DFT results

orthorhombic Ba3Pb5 (Cmcm, #63) | DFT (r2SCAN) | E_form: -0.68 eV atom⁻¹
monoclinic Pd8AlSe2 (C2/m, #12) | DFT (r2SCAN) | unscreened free-carrier plasma energy ħω_p: 3.28 eV | smallest eigenvalue of the unscreened plasma frequency tensor: 2.69 eV | plasmonic quality factor −ε1/ε2 at 633 nm: 0.26 | solar absorptance of an opaque sample: 41 % | daylight transmittance of a 10 nm film: 28 % | bandwidth of hyperbolic dispersion: 0.00 eV
tetragonal Ca2Cu4GeSb3 (P-4m2, #115) | DFT (r2SCAN) | optical absorption per unit volume of a small spherical particle in water between 400 and 700 nm: 14 μm²/μm³ | optical absorption per unit volume of a small spherical particle in water between 700 and 1350 nm: 6.8 μm²/μm³
hexagonal TbAgSn (P6_3mc, #186) | DFT (r2SCAN) | spectral reflectance R(λ) at 450 nm: 47 % | spectral reflectance R(λ) at 550 nm: 55 % | spectral reflectance R(λ) at 633 nm: 58 % | spectral reflectance R(λ) at 650 nm: 57 %
C8H16Br4S4Sn (Cmcm) | r²SCAN+rVV10 | E_form: -0.22 eV atom⁻¹
monoclinic AgSnSb2Te4 (P2/m, #10) | r²SCAN+rVV10 | Im ε_inter at ħω = 3 eV: 9.2 | Im ε_inter at ħω = 5 eV: 2.0
monoclinic Ba2NbF8 (Cm, #8) | DFT (r2SCAN) | density-of-states mass of conduction electrons: 16 mₑ | effective density of states for electrons at T = 300 K: 1.5e+21 cm^-3 | ΔE to next CB (same spin): 0.46 eV | density-of-states mass md* for holes: 21 mₑ | Nv at 300 K: 2.5e+21 cm^-3
Mg8Rh2Ag (C2/m) | DFT (r2SCAN) | mean Bader charge on magnesium atoms: 1.42 e | mean Bader charge on rhodium atoms: -4.22 e | mean Bader charge on silver atoms: -2.92 e
monoclinic Li3Sr2US6 (C2/m, #12) | DFT (r2SCAN) | shortest Li–S bond length: 2.50 Å | shortest U–S bond length: 2.64 Å | shortest Sr–S bond length: 2.96 Å
Ni7Ir3Si4 (C2/m) | DFT (r2SCAN) | plasma energy ħω_p: 3.22 eV | RMS Fermi velocity: 2.85 ×10⁵ m/s | product of resistivity and mean free path: 15.0 ×10⁻¹⁶ Ω m² | minimum plasma energy ħω_p: 2.19 eV | Drude plasma energy (maximum over directions): 4.18 eV | ρλ product along the best axis: 9.82 ×10⁻¹⁶ Ω m²
tetragonal Mn11Pd21 (P4/mmm, #123) | DFT (r2SCAN) | 3d orbital population per Mn atom (occupied states): 5.4 | mean energy of the filled manganese 3d states measured from the Fermi level: -3.18 eV | 4d orbital population per Pd atom (occupied states): 9.4 | mean energy of the filled palladium 4d states measured from the Fermi level: -2.76 eV
cubic Sc6Zn2CN (Fm-3m, #225) | DFT (r2SCAN) | optical absorption per unit volume of a small spherical particle in water between 400 and 700 nm: 14 μm²/μm³ | optical absorption per unit volume of a small spherical particle in water between 700 and 1350 nm: 4.9 μm²/μm³
monoclinic Cs4KReO6 (C2/m, #12) | DFT (r2SCAN) | mean Bader charge on cesium atoms: 0.83 e | mean Bader charge on potassium atoms: 0.85 e | mean Bader charge on rhenium atoms: 3.07 e | mean Bader charge on oxygen atoms: -1.21 e
triclinic PdCu7Zn4 (P-1, #2) | DFT (r2SCAN) | mean Bader charge on palladium atoms: -0.53 e | mean Bader charge on copper atoms: -0.04 e | mean Bader charge on zinc atoms: 0.21 e
tetragonal Ag3In (I4/mmm, #139) | DFT (r2SCAN) | mean Bader charge on silver atoms: -0.14 e | mean Bader charge on indium atoms: 0.43 e
orthorhombic Au2Zn (Cmcm, #63) | DFT (r2SCAN) | real part of the dielectric constant at a wavelength of 633 nm: -16 | ε2 at 633 nm: 8.6
monoclinic Zn2Sn2SbAs3 (C2, #5) | r²SCAN+rVV10 | B0: 60 GPa
orthorhombic FeZnGe (Pmmm, #47) | DFT (r2SCAN) | volume scaling exponent of the magnetic moment: 1.27 | bulk modulus of elasticity: 92.9 GPa
cubic TlNbF6 (Fm-3m, #225) | hybrid DFT (HSE06) | calculated electronic band gap: 5.39 eV
monoclinic Ca3Ir3Ge8 (C2/m, #12), Ir-193 Mossbauer data | DFT (r2SCAN) | ⟨δ⟩ relative to Ir metal: 0.01 mm/s
Ba2GaBiSb (Pmmn) | r²SCAN+rVV10 | cell volume per atom: 37.8 Å^3/atom
Zr4AlGe (P4/mcc) | DFT (r2SCAN) | Im ε_inter at ħω = 3 eV: 11 | Im ε_inter at ħω = 5 eV: 8.9
tetragonal VB (I4_1/amd, #141) | DFT (r2SCAN) | Im ε_inter at ħω = 3 eV: 16 | Im ε_inter at ħω = 5 eV: 10
orthorhombic La2CuGa3 (Pmm2, #25) | DFT (r2SCAN) | mean La Bader volume: 24.1 Å³ | mean Cu Bader volume: 20.8 Å³ | mean Ga Bader volume: 23.8 Å³